First-principles data

CoSn2 (Fm-3m) by DFT (r2SCAN) => number of 3d electrons per cobalt atom in filled states 8.1, occupied Co 3d band centre relative to EF -1.29 eV, number of 5s electrons per tin atom in filled states 1.4, occupied Sn 5s band centre relative to EF -7.65 eV, number of 5p electrons per tin atom in filled states 2.6, occupied Sn 5p band centre relative to EF -3.68 eV
LiCaUF8 (I-4) by r²SCAN+U => energy separation between the spin-up and spin-down valence band maxima 1.89 eV, energy separation between the spin-up and spin-down conduction band minima 0.67 eV
Na2NiZr(P2O7)2 (P1) by r²SCAN+U shifted to the HSE06 gap => direct absorption onset at α = 1 μm⁻¹ 5.70 eV, calculated E_onset − Eg 0.10 eV, direct absorption onset at α = 10 μm⁻¹ 6.16 eV, direct optical absorption coefficient α at λ = 589 nm 0.00 per μm, ideal PCE at 0.5 μm absorber thickness (direct transitions only) 0.0 %
LuMo6S8 (R-3) by DFT (r2SCAN) (remark: metallic, and in good metals electrons carry most of the heat) => bulk modulus divided by modulus of rigidity 2.18, longitudinal sound velocity 5.04 km/s, shear sound velocity 2.69 km/s, average sound velocity 3.01 km/s, Debye characteristic temperature 342 K, minimum lattice thermal conductivity 0.85 W/(m K)
LaRuSn3 (#107) by DFT (r2SCAN) => DOS at the Fermi level 0.40 per eV per atom
NiGaCrO4 (#74) by r²SCAN+U => electron effective mass along the b axis 0.84 mₑ, electron mass parallel to the a-axis 1.1 mₑ, c-axis electron effective mass 2.1 mₑ
CsNaMnS3 (#63) by r²SCAN+rVV10 => Na quadrupolar coupling constant CQ (absolute value) 1.19 MHz, highest nuclear quadrupole resonance frequency of sodium 0.624 MHz, zz component of the Mn electric-field-gradient tensor in its principal axis system 1.27 ×10²¹ V/m², asymmetry parameter of the electric field gradient at Mn 0.41, Mn quadrupolar coupling constant CQ (absolute value) 10.2 MHz, highest nuclear quadrupole resonance frequency of manganese 2.95 MHz
NaSn4(PO4)3 (#161) by DFT (r2SCAN) => in-plane electron effective mass m*ab 2.5 mₑ, c-axis electron effective mass 2.1 mₑ